| Compound | System | Method | Remark | Result |
|---|---|---|---|---|
| the transition state in the aqueous oxidation of the Ge-Ge bond of Ge(GeH3)3-GeH3 (a cluster model of germanium) by H2O2 with NH3 | 3 further explicit waters, etchant at 1 mol/L, its parts already together, one-step oxidation; at this point: 2 Ge-O bonds form, Ge-Ge breaks, O-O breaks and H transfer | ωB97M-V/SMD//B3LYP-D4 | probably too high, as this functional overestimates saddles with a long O-O bond | Wiberg bond order between the central Ge and the leaving Ge 0.67; IAO charge on the central Ge atom -0.08 e; leaving-germanium IAO charge 0.48 e; Ge-O WBO (bond being formed) 0.22 |
| COOH* dissociation into CO* + OH* on the silicon-terminated (210) surface of HfSi (b < c < a setting) | - | optB88-vdW//rev-vdW-DF2 | the same calculation in rev-vdW-DF2 missed its lab check | reaction barrier measured from the adsorbed reactant 0.18 eV |